Calculated properties

reaction Ru(hfac)2(CO)2* → Ru(hfac)(CO)2* + hfac* on Ru(0001) precovered with 5.0 O per nm², 1.59 nm² cell, hfac: hexafluoroacetylacetonate; optB88-vdW//rev-vdW-DF2 (remark: the same calculation in rev-vdW-DF2 missed its lab check on clean surfaces' barriers; the barrier may be too high, as the path starts above the reactants' lowest state; any barrier to entering the layer is left out; DFT didn't follow the whole path); transition-state energy referenced to the vapour-phase reactant: -1.19 eV